First-principles data

PBE predicts that a (110)-oriented VTaC2 surface (space group P4/mmm) (thickness t = 10.9 Å) has an average nearest-neighbor distance of 2.099 Å, a slab thickness d between the centres of the outermost atoms of 8.787 Å and a shortest interatomic distance of 1.976 Å.
PBE gives a (001)-oriented B1 scandium mononitride surface (thickness t = 20.3 Å) an average nearest-neighbor distance of 2.226 Å, a slab thickness d between the centres of the outermost atoms of 17.94 Å and a shortest interatomic distance of 2.180 Å.
PBEsol predicts that a (001) thin film of Zr2N2O (ca. 8 Å thick, in the ordered crystal's own setting, outermost O sites occupied by S) has an average nearest-neighbor distance of 2.117 Å, a vertical distance between the top and bottom atoms of 8.951 Å and a nearest-neighbour separation between a substitutional atom and the host film of 2.410 Å.
r2SCAN predicts that a (11-20)-oriented TaWN2 surface (space group P-6m2) (thickness t = 8.7 Å) has an average nearest-neighbor distance of 2.120 Å, a slab thickness d between the centres of the outermost atoms of 7.169 Å and a shortest interatomic distance of 2.031 Å.